First-principles data

* gaseous CF3SF5, name: trifluoromethylsulfur pentafluoride: ωB97X-D3(BJ) algebraically smallest Hirshfeld charge of an individual fluorine atom -0.10 e, highest Hirshfeld charge on any F atom -0.06 e, C partial atomic charge (Hirshfeld) 0.18 e, S partial atomic charge (Hirshfeld) 0.51 e
* aqueous Nb–N bond cleavage by H2O in NbO(OH)2-NHNbO(OH)2 (oxidized Nb nitride surface cluster), pure-water hydrolysis, 3 explicit water molecules added: PBE0-D3(BJ)/SMD//B3LYP-D4 (remark: this method missed its lab check; includes the metal's uptake of water; the metal may hold too few waters; forms with a further bridge, which can be much lower, were left out) Gibbs free energy of the reactant complex relative to the separated reactants at 25 °C -51.1 kJ mol⁻¹, relative Gibbs free energy of the Nb–N cleavage TS at 25 °C (separated reactants = 0) -24.1 kJ mol⁻¹, relative free energy of the product complex (PC) at 25 °C, with the sum of the isolated reactants set to zero -96.2 kJ mol⁻¹
* [WO2F2(OH)2]²⁻(aq) + HF(aq) ⇌ [WO2F3(OH)]²⁻(aq) + H2O: ωB97M-V/SMD//B3LYP-D4 with 12 explicit outer waters (remark: not checked against measurements, and ωB97M-V/SMD's mean absolute error on binding constants is 1.8 log units; a structure keeps a stray imaginary mode) common logarithm of the reaction equilibrium constant at 25 °C 2.4, standard Gibbs energy of reaction (ΔrG°) at 25 °C -14.0 kJ mol⁻¹
* InGaZnO4 quenched into the amorphous state at 3 K ps⁻¹, O atom (bonded to 1 Ga and 2 Zn; to 1 Ga and 3 Zn without the defect; 1.93 Å from the defect) at interstitial H (charge +1; as a hydroxyl; nearest metals In at 2.6 Å, Zn at 2.6 Å, In at 2.6 Å, Ga at 2.7 Å and Zn at 2.9 Å): LAK on r2SCAN geometries (remark: such values missed their lab check; a learned potential made the glass; includes a lasting rearrangement of the glass) ¹⁷O quadrupole coupling constant (C_Q) 3.90 MHz
* reaction SiFCH3* → SiCH3* + F* on Ru/Si-terminated CsCl-type RuSi(110): r2SCAN+rVV10//rev-vdW-DF2 (remark: not checked against measurements) ΔE_rxn (species adsorbed separately) 0.75 eV
* amorphous mixed oxide of indium, gallium and zinc in the atomic proportions 4:2:3, 12 O atoms (those within 4 Å of the defect) at an O vacancy (charge +2; the missing O was bonded to 2 In and 1 Zn; nearest metals Zn at 2.0 Å, In at 2.4 Å, In at 2.6 Å, In at 3.1 Å and Zn at 3.1 Å): r2SCAN meta-GGA (remark: not checked against measurements; a learned potential made the glass; without the cell's charged background, about 0.2 eV higher per unit of positive charge) initial-state ⟨EB(defect) − EB(no defect)⟩ for the O 1s level of the same atoms 0.19 eV
* hydrogenated amorphous silicon carbonitride (SiCN:H) with 21% H (modelled as Si46N32C26H28), reaction Si-N + NH3 → Si-NH2 + H-N of one molecule with one Si-N bond, at one 1.73 Å bond picked as typical, with the attacked Si bonded to 1 H, 2 N and 1 C, and the leaving N to 3 Si at angles of 123° and 126° to the bond: rev-vdW-DF2 on r2SCAN+rVV10 geometries (remark: the same calculation in r2SCAN+rVV10 missed its lab check on reaction energies; the glass is a bond-switching model; other bonds change too; this glass's gap and easiest reactions may be those of defects; the attacked bond doesn't fully break) energy change on reaction, starting from the free gas and the gas-free glass (negative when favoured) 1.74 eV
* amorphous Al2O3 with 7.2 F per nm², reaction AlI* + 2 F* → Al vacancy + AlF2I(g) at a top Al atom (originally bonded to 2 O and 2 F), 1.11 nm² cell: ωB97M-V//r2SCAN+rVV10 (remark: not checked against measurements; one patch of a glass that a learned potential made; the surface is metastable, as it has a lower form) desorption energy of the etching product 3.16 eV
* reconstructed bare β-Ga2O3(010) after substitution of Cl for O (2.9 O sites per nm², 2 Cl per site), reaction O(surface) + Cl2(g) → 2 Cl(surface) + 1/2 O2(g), lateral cell area of 1.37 nm²: r2SCAN+rVV10 (remark: not checked against measurements; a rebuilt layer, which a real surface needn't reach) mean reaction energy between zero coverage and this coverage -1.85 eV
* amorphous Si3N4 with 4.3 NH2 and 4.3 NH per nm², carrying the product of Ru(tmm)(CO)3 → Ru(tmm)(CO)2* + CO, reaction Ru(tmm)(CO)2* + H2 → Ru(tmm)(CO)(H2)* + CO, lateral cell area: 1.16 nm²: rev-vdW-DF2//r2SCAN+rVV10 (remark: not checked against measurements; its edge-sharing tetrahedra may be unusually reactive; one patch of a glass that a learned potential made; the slab has a lower form) reaction energy to the adsorbed products, relative to the separated reactants 1.24 eV, ΔE_rxn (separated reactants → separated products) 1.42 eV, gaseous product desorption energy 0.18 eV
* Al(111) with 0.9 Cl per nm² on its terrace, etch step *Al + *Cl → AlCl(g) (the Al is an adatom, and takes Cl from the terrace), 1.10 nm² cell: r2SCAN+rVV10 (remark: the saddle may be that of another motion) zero-point energy correction to the barrier height -0.01 eV
* planar-constrained hexagonal h-GaN with 20.8% of the cations replaced by B, no applied stress, one SQS realization with cell contents Ga38B10N48: r2SCAN+rVV10 (remark: the same calculation in HSE06 missed its lab check) theoretical Eg (counting any defect levels) 2.07 eV
* a-In-Ga-O (cation ratio In:Ga = 3:1), O atom (bonded to 2 In and 2 Ga at 1.89 to 2.35 Å), melt-quench model no. 2, without defects: HSE06 on r2SCAN geometries (remark: such values missed their lab check; a learned potential made the glass) ¹⁷O quadrupole coupling constant (C_Q) 3.91 MHz
* dissociation of adsorbed Si3H8 into adsorbed SiH3SiH2SiH2 and H on the Ni/Si-terminated NiSi(111) surface: rev-vdW-DF2 (remark: this method missed its lab check; the top lies below the separated reactants or products) forward activation barrier from the adsorbed reactant -0.02 eV, transition-state energy referenced to the vapour-phase reactant -0.62 eV
* EI fragmentation RuCl2(OH) + e⁻ → [OH]⁺ + RuCl2 + 2e⁻ (gas phase): PBE0-D3(BJ)//ωB97X-D3(BJ) (remark: not checked against measurements; a ground state's spin is unsure) thermochemical threshold at 0 K 15.40 eV
* Si(111), with one H on each top Si atom, etch step (*Si)3Si• + CH3Cl(g) → (*Si)3SiCl + CH3(g) (the dangling bond taking Cl from CH3Cl), 1.15 nm² cell: r2SCAN+rVV10 (remark: its k-points omit Γ, so the gap may be too wide) theoretical band gap of the thin slab before the reaction step, including surface states 1.10 eV, theoretical electronic band gap of the thin slab in the transition structure, with surface states included 1.08 eV, theoretical band gap Eg of the thin slab after reaction (surface states included, any gas-phase product removed) 1.42 eV
* clean W(110) single-crystal surface, ordered monolayer of the carboxylic acid C7H6O2 (R-COOH → RCOO* + ½ H2, R = phenyl), 4.04 × 10¹⁴ molecules/cm², 2 per cell: rev-vdW-DF2 (remark: this kind of calculation missed its lab check) d_SAM (top uncoated-surface atom to top adsorbate atom, excl. H) 7.0 Å
* F on O's site in amorphous In2O3, at an O site originally bonded to In at 2.17 Å, In at 2.18 Å, In at 2.29 Å, In at 2.37 Å: HISS (remark: a learned potential made the glass; not checked against measurements; one site in one model) ΔE_rxn of O vacancy filling (½F2 reference, charge +2 → +1, EF = EC, negative when favored) -4.30 eV
* carbon dangling bond back-bonded to three silicon atoms near the interface of Al2O3 with the (0001) face of 4H-SiC, 1.1 Å deep in 4H-SiC, interface 2, C-face (000-1) 4H-SiC/Al2O3: HISS (remark: one site in one model; one charge is only metastable; the same calculation in HSE06 failed its lab check) thermodynamic transition level ε(+1/0) relative to the 4H-SiC valence band maximum -0.06 eV
* Ta lattice-matched in-plane to an Pd(110) substrate, 3 ML film: r2SCAN+rVV10 (remark: the program warned about an electronic state; the slab's magnetism may be an artefact) vacuum level relative to the Fermi level 3.97 eV, minimum interatomic distance between the first monolayer and substrate Pd 2.70 Å, mean Bader charge per first-layer atom 0.80 e, absolute Hirshfeld spin moment per atom of the top layer 0.46 Bohr magnetons, top-layer d-band centroid relative to the Fermi energy 0.92 eV
* gaseous CoO2⁻, quintet, anion of: cobalt dioxide: ωB97X-D3(BJ) E_ZPE 0.119 eV
* perovskite BaTiO3 with 1 Al for Ti and 1 Ta for Ti in 8 formula units, lowest arrangement found, stress-free, space group Cm: HSE06 on r2SCAN+rVV10 geometries (remark: not checked against measurements) theoretical Eg 3.45 eV
* interstitial O in amorphous In-Ga-Zn oxide (In:Ga:Zn = 10:1:1), at a site where it rests at charge 0 as a peroxide ion, with O bonded to In at 2.13 Å, In at 2.20 Å, and O bonded to In at 2.14 Å, In at 2.29 Å, In at 2.47 Å: DD-PBE0 (remark: a learned potential made the glass; not checked against measurements, and a related check on crystals missed; one site in one model) transition level ε(0/-2) measured down from the CBM 1.06 eV, transition level ε(0/-2) measured from the VBM 1.74 eV
* reaction Ru(Me-amd)2* + O* → Ru(Me-amd)* + CH3NC(CH3)(O)NCH3* on Ru(0001), Me-amd: N,N'-dimethylacetamidinate: harmonic transition-state theory on rev-vdW-DF2 (remark: this method missed its lab check on barriers; the saddle is only one stage's, and another may be higher; the barrier may be too low, as DFT didn't follow the whole path; DFT didn't follow the whole path) log10 k_fwd (s⁻¹ per site, unit coverages) at 200 °C -10.5, log10 k_fwd (s⁻¹ per site, unit coverages) at 300 °C -6.2, log10 k_fwd (s⁻¹ per site, unit coverages) at 400 °C -3.1, log10 of the reverse reaction rate per site in s⁻¹ at unit coverages and 300 °C 5.3
* adsorbed CH3I on Al-terminated Al3Ta(110): detailed balance with unit sticking on optB88-vdW//rev-vdW-DF2 (remark: the same calculation in rev-vdW-DF2 missed its lab check on binding energies) log10 of the desorption rate constant in s⁻¹ at 200 °C 10.1, log10 of the desorption rate constant in s⁻¹ at 300 °C 10.8, log10 of the desorption rate constant in s⁻¹ at 400 °C 11.3
* P solute atom at the [001] symmetric tilt Σ5 (310) grain boundary in face-centred cubic Rh, most stable interstitial segregation site, A = 0.91 nm² per solute atom: r2SCAN meta-GGA (remark: this method missed its lab check) segregation energy relative to a substitutional site in bulk Rh (negative = favorable segregation) -1.80 eV
* Li2PtIn (F-43m, #216), single-crystalline, (001) top surface, I ∥ [110], specularity parameter p = 0 at all surfaces: r2SCAN + a Boltzmann size-effect model (remark: not checked against measurements; its bulk resistivity comes from a calculation that missed its lab check) electrical resistivity as a 5 nm thin film at 295 K 19.6 μΩ·cm, electrical resistivity as a 10 nm thin film at 295 K 14.4 μΩ·cm, electrical resistivity as a 20 nm thin film at 295 K 11.5 μΩ·cm
* amorphous SiC:H dielectric whose H atomic fraction is 42% (represented by Si40C44H60), reaction Si-H + HF → Si-F + H2 of one molecule with one Si-H bond, one 1.49 Å bond chosen for a low-energy saddle point, first shell of the attacked Si: H at 1.49 Å and C at 1.85, 1.93 and 1.97 Å, first shell of the leaving H: 1 Si: r2SCAN+rVV10 (remark: not checked against measurements; the glass is a bond-switching model) energy of the molecular precursor state relative to the gas-phase molecule plus the empty glass -0.37 eV
* H-passivated Si(001)-2×1, except at the reaction site, with a single C atom in the closest non-bonded top-layer site of the same type, reaction Cl* + H* → HCl(g) (recombinative desorption) at neighbouring atoms of two dimers in one row (Si-Cl and Si-H), 2.36 nm² slab cell: r2SCAN+rVV10 (remark: this method missed its lab check on barriers; a lower path may exist) activation barrier 2.98 eV, barrier for the back reaction of the adsorbed products 0.05 eV, overall barrier height, largest energy difference between any state and a later, higher one, counting desorption 3.13 eV
* amorphous mixed oxide of indium, gallium and zinc in the atomic proportions 3:1:2, Zn atom (bonded to 5 O; 3.40 Å from the defect) at an O vacancy holding two H (charge 0; as two H on metals; the missing O was bonded to 2 In and 1 Ga; nearest metals In at 1.8 Å, Ga at 2.1 Å, In at 2.4 Å, Ga at 3.1 Å and Zn at 3.4 Å): HSE06 on r2SCAN geometries (remark: such values missed their lab check; a learned potential made the glass; includes a lasting rearrangement of the glass) nuclear quadrupole coupling constant C_Q of ⁶⁷Zn 18.6 MHz
* amorphous SiO2 with 4.1 OH per nm², diethyl sulfide adsorbed, 1.45 nm² cell: rev-vdW-DF2//r2SCAN+rVV10 (remark: not checked against measurements; one patch of a glass that a learned potential made; the slab has a lower form) energy of molecular adsorption, with negative values meaning bound -0.97 eV
* gaseous 4-methylamino-3-penten-2-one (Hacnac), C atom (bonded to 3 H and N), in the isolated-molecule limit: r2SCAN ΔSCF on r2SCAN+rVV10 geometries vacuum-referenced C 1s core-level binding energy calibrated against one experimental peak 291.97 eV, C 1s binding energy shift relative to C bonded to 4 H in gas-phase CH4 1.13 eV, initial-state contribution to the C 1s core-level shift relative to C bonded to 4 H in gas-phase CH4 1.75 eV, core-hole screening part of the C 1s CLS relative to C coordinated to 4 H in an isolated CH4 molecule -0.62 eV